Calculations on CH2NCCH adsorbed on Al/Co-terminated CoAl(110) with RPBE//rev-vdW-DF2 (remark: the same calculation in rev-vdW-DF2 missed its lab check) yield a ΔE_ads (negative for stable adsorption) of -2.23 eV and a formation energy E_f with respect to gaseous CH4, NH3 and H2 of 5.24 eV.
Calculations on H2O adsorbed on Si0.5Ge0.5(100) with OH on the Si and H on the Ge of each dimer, on alternate sides of the row (coverage 0.82 per nm², intact) with RPBE-D3//r²SCAN+rVV10 (remark: not checked against measurements; one random arrangement of the alloy) yield a binding energy to the surface (negative if bound) of -0.55 eV.
Calculations on MoO2Br2 on Si-terminated Mo3Si(110) with r²SCAN+rVV10//rev-vdW-DF2 (remark: the same calculation in rev-vdW-DF2 missed its lab check) yield a ΔE_ads (negative for stable adsorption) of -3.62 eV and a formation energy taking Mo(s), HBr(g), H2O(g) and H2(g) as the reference states of -4.08 eV.
Calculations on TaCl5 adsorbed on the clean, buckled-dimer Ge(100)-p(2×2) surface (coverage 0.78 per nm², intact) with rev-vdW-DF2//r²SCAN+rVV10 (remark: the same calculation in r2SCAN+rVV10 missed its lab check) yield a binding energy to the surface (negative if bound) of -1.46 eV.
With ωB97M-V//r²SCAN+rVV10, we obtain for SiH2(NHtBu)2 adsorbed on α-cristobalite SiO2(101) with 4.9 Si-CH3 per nm² (coverage 0.61 per nm², intact) (remark: not checked against measurements) a binding energy to the surface (negative if bound) of -0.61 eV.
Calculations on HCN adsorbed on the Si-terminated (112) surface of tetragonal MoSi2 precovered with Si at 16.9 nm⁻² (1.24 nm² cell) with RPBE//rev-vdW-DF2 (remark: the same calculation in rev-vdW-DF2 missed its lab check on clean surfaces; the surface itself rearranges; the layer rearranges into a lower form than its reference; the layer has a lower arrangement that the search missed) yield a ΔE_ads (negative for stable adsorption) of -1.27 eV and an E_ads − E_ads(clean surface), positive if weaker of -0.38 eV.
With rev-vdW-DF2, we obtain for atomic Cl adsorbed on Ru/Si-terminated CsCl-type RuSi(110) (remark: this method missed its lab check) a ΔE_ads (negative for stable adsorption) of -3.04 eV and a ΔE_form (ref. HCl(g) and H2(g)) of -0.76 eV.
With HSE06-D3//r²SCAN+rVV10, we obtain for HfCp(NMe2)3 adsorbed on hydroxylated monoclinic ZrO2(-111), with 4.5 bridging OH per nm² (coverage 0.75 per nm², intact) (remark: not checked against measurements; at best metastable, as a reacted form is lower in r2SCAN+rVV10) a binding energy to the surface (negative if bound) of -1.51 eV.
With ωB97M-V//r²SCAN+rVV10, we obtain for GaMe3 adsorbed on hydroxylated hexagonal La2O3(0001), with 10.0 OH per nm² (coverage 0.83 per nm², intact) (remark: not checked against measurements; one of several forms of this termination; the surface is metastable, as it has a lower form; a bond of the surface opens) a binding energy to the surface (negative if bound) of -1.64 eV.
With RPBE-D3//r²SCAN+rVV10, we obtain for atomic O adsorbed on a free sheet of graphene (coverage 0.77 per nm²) (remark: not checked against measurements) a binding energy to the surface (negative if bound) of -1.78 eV and an adsorption energy referenced to half a gas-phase O2 molecule of 1.12 eV.
Calculations on CO on the GaN(0001) surface with 3/4 ML OH and 1/4 ML H2O on the top Ga atoms (coverage 0.95 per nm², intact) with ωB97M-V//r²SCAN+rVV10 (remark: not checked against measurements; the slab has an unscreened polarization field; the surface is metastable, as it has a lower form; at best metastable, as a reacted form is lower in r2SCAN+rVV10) yield a binding energy to the surface (negative if bound) of -0.17 eV.
With rev-vdW-DF2//r²SCAN+rVV10, we obtain for EtSH adsorbed on Si(111), with one H on each top Si atom (coverage 0.87 per nm², intact) (remark: not checked against measurements) a binding energy to the surface (negative if bound) of -0.26 eV.
Calculations on Ga(acac)3 adsorbed on hydroxylated α-Al2O3(0001), with 15.3 bridging OH per nm² (coverage 0.73 per nm², intact) with r²SCAN+rVV10 (remark: not checked against measurements) yield a binding energy to the surface (negative if bound) of -1.06 eV.
Calculations on SO2 on clean TiN(100) (coverage 0.86 per nm², intact) with rev-vdW-DF2 (remark: the same calculation in r2SCAN+rVV10 missed its lab check) yield a binding energy to the surface (negative if bound) of -2.51 eV.
Calculations on NH2 on (1×1)-H/Ru(0001), H at fcc sites (coverage 0.99 per nm², intact) with RPA@PBEsol//r²SCAN+rVV10 (remark: not checked against measurements; at best metastable, as a reacted form is lower in r2SCAN+rVV10; a bond of the surface opens) yield a binding energy to the surface (negative if bound) of -1.83 eV.
Calculations on RuCp2 adsorbed on 4H-SiC(0001), with one OH on each top Si atom (coverage 1.02 per nm², intact) with ωB97M-V//r²SCAN+rVV10 (remark: not checked against measurements; an idealized termination) yield a binding energy to the surface (negative if bound) of -0.61 eV.
Calculations on CH3C(CH2)OH on MnP-type RhSi(011), Si-terminated, in the b < a < c axis setting with rev-vdW-DF2 (remark: this method missed its lab check) yield a ΔE_ads (negative for stable adsorption) of -1.10 eV and a formation energy E_f with respect to gaseous CH4, H2O and H2 of 2.24 eV.
With r²SCAN+rVV10//rev-vdW-DF2, we obtain for F(ads) as an atomic adsorbate on Al-terminated Al3Ti(110) (remark: the same calculation in rev-vdW-DF2 missed its lab check) a ΔE_ads (negative for stable adsorption) of -5.25 eV and a ΔE_form (ref. HF(g) and H2(g)) of -1.58 eV.
With r²SCAN+rVV10//rev-vdW-DF2, we obtain for TaCl3 on N-terminated ε-TaN(10-11) (remark: the same calculation in rev-vdW-DF2 missed its lab check) a ΔE_ads (negative for stable adsorption) of -5.88 eV and a reaction energy of formation from solid tantalum, gaseous HCl and gaseous H2 of -6.01 eV.
With rev-vdW-DF2, we obtain for zinc adatom on the (111) surface of rhodium (remark: this method missed its lab check) a ΔE_ads (negative for stable adsorption) of -1.69 eV and a formation energy, Zn(s) reference of -0.59 eV.
Calculations on AlMe2Cl adsorbed on fluorinated bixbyite In2O3(111), with 3.4 bridging F per nm² (coverage 0.56 per nm², intact) with HSE06-D3//r²SCAN+rVV10 (remark: not checked against measurements; counts from the monomer, though the vapour can be largely dimers; at best metastable, as a reacted form is lower in r2SCAN+rVV10) yield a binding energy to the surface (negative if bound) of -2.50 eV.
Calculations on atomic O adsorbed on β-Si3N4(0001) with 6.0 NH2 and 6.0 NH per nm² (coverage 0.67 per nm²) with ωB97M-V//r²SCAN+rVV10 (remark: not checked against measurements; at best metastable, as a reacted form is lower in r2SCAN+rVV10) yield a binding energy to the surface (negative if bound) of -2.23 eV and an adsorption energy referenced to half a gas-phase O2 molecule of 0.45 eV.
With RPBE//rev-vdW-DF2, we obtain for cyclo[CH2CH2CH2CH2CHCH]* on Si-terminated tetragonal WSi2(112) (remark: the same calculation in rev-vdW-DF2 missed its lab check) a ΔE_ads (negative for stable adsorption) of -0.34 eV and a ΔE_form (ref. CH4(g) and H2(g)) of 5.68 eV.
With HSE06-D3//r²SCAN+rVV10, we obtain for atomic N adsorbed on fluorinated rutile SnO2(110), with 4.7 terminal F and 4.7 bridging F per nm² (coverage 0.78 per nm²) (remark: not checked against measurements; depends on the slab's thickness; at best metastable, as a reacted form is lower in r2SCAN+rVV10) a binding energy to the surface (negative if bound) of -0.08 eV and an adsorption energy referenced to half a gas-phase N2 molecule of 4.82 eV.
With r²SCAN+rVV10, we obtain for CoCp(CO)2 adsorbed on Mo(110), with half a layer of O in threefold hollows (2×1) (coverage 0.89 per nm², intact) (remark: not checked against measurements) a binding energy to the surface (negative if bound) of -1.93 eV.
With ωB97M-V//r²SCAN+rVV10, we obtain for F2 on free-standing single-layer h-BN (coverage 0.74 per nm², intact) (remark: not checked against measurements; at best metastable, as a reacted form is lower in r2SCAN+rVV10) a binding energy to the surface (negative if bound) of 0.17 eV.
Calculations on iPrOH adsorbed on bare anatase TiO2(101) (coverage 0.86 per nm², intact) with rev-vdW-DF2//r²SCAN+rVV10 yield a binding energy to the surface (negative if bound) of -1.12 eV.
With ωB97M-V//r²SCAN+rVV10, we obtain for TMIn on the bare Cu2O(111) surface (coverage 0.81 per nm², intact) (remark: not checked against measurements; partly dissociated, with a bond stretched by over 18%; the surface is metastable, as it has a lower form) a binding energy to the surface (negative if bound) of -2.23 eV.
Calculations on CH2 on clean RuAl(110) (coverage 1.00 per nm², intact) with RPBE (remark: the same calculation in r2SCAN+rVV10 missed its lab check) yield a binding energy to the surface (negative if bound) of -3.93 eV.
With rev-vdW-DF2, we obtain for CH3C(CH2)OH on Ir(111) (remark: this method missed its lab check) a ΔE_ads (negative for stable adsorption) of -1.58 eV and a formation energy E_f with respect to gaseous CH4, H2O and H2 of 1.77 eV.
Calculations on TiCl4 on the rutile GeO2 (110) surface, bare (coverage 0.93 per nm², intact) with HSE06-D3//r²SCAN+rVV10 (remark: not checked against measurements; partly dissociated, with a bond stretched by over 18%; depends on the slab's thickness; at best metastable, as a reacted form is lower in r2SCAN+rVV10) yield a binding energy to the surface (negative if bound) of -1.61 eV.
Calculations on Al(C2H5)3 adsorbed on (110)-oriented, Al/Ni-terminated NiAl after prior adsorption of 6.4 CO per nm² (0.94 nm² cell) with RPBE//rev-vdW-DF2 (remark: the same calculation in rev-vdW-DF2 missed its lab check on clean surfaces) yield a ΔE_ads (negative for stable adsorption) of 0.66 eV.